{"compound": "Na2Ga2O2SeS", "space_group": "No. 6", "method": "r2SCAN", "conduction-band effective mass [m0]": 0.29}
{"compound": "CaY7", "space_group": "No. 225", "method": "r2SCAN", "relative change in magnetic moment per unit volumetric strain, (dM/M)/(dV/V)": 0.42, "B [GPa]": 36.3}
{"compound": "Ca2MgAl2Si3O12", "space_group": "No. 2", "method": "r2SCAN", "magnesium electric field gradient (Vzz) [×10²¹ V/m²]": -0.25, "Mg quadrupolar asymmetry parameter ηQ": 0.25, "absolute value of the nuclear quadrupole coupling constant of magnesium [MHz]": 1.19, "highest pure quadrupole resonance frequency of magnesium [MHz]": 0.354}
{"compound": "vuagnatite (CaAlSiO4(OH))", "method": "r2SCAN", "C11 [GPa]": 279, "C12 [GPa]": 58.9, "C13 [GPa]": 89.2, "C22 [GPa]": 247, "C23 [GPa]": 84.6, "C33 [GPa]": 345}
{"compound": "Bi3S4Cl", "space_group": "No. 12", "method": "HSE06", "theoretical minimum vertical gap between the valence and conduction bands [eV]": 1.36, "theoretical Eg (with SOC) [eV]": 0.48, "theoretical smallest same-k valence-to-conduction gap with SOC [eV]": 0.72}
{"compound": "C2H9Cl2N5", "space_group": "No. 14", "method": "r2SCAN+rVV10", "average Bader volume of C [Å3]": 4.3, "average Bader volume of H [Å3]": 2.7, "average Bader volume of N [Å3]": 14.7, "average Bader volume of Cl [Å3]": 32.9}
{"compound": "ScRuAs", "space_group": "No. 189", "method": "r2SCAN", "volume-specific absorption cross-section σ_abs/V of a small sphere in H₂O (400–700 nm) [μm²/μm³]": 11, "volume-specific absorption cross-section σ_abs/V of a small sphere in H₂O (700–1350 nm) [μm²/μm³]": 5.6}
{"compound": "Cs2MgH4", "space_group": "No. 139", "method": "r2SCAN", "Cs 5p orbital occupancy per atom": 6.0, "centroid of the occupied Cs 5p PDOS (E_VBM = 0) [eV]": -7.94, "H 1s orbital occupancy per atom": 1.7, "centroid of the occupied H 1s PDOS (E_VBM = 0) [eV]": -1.20}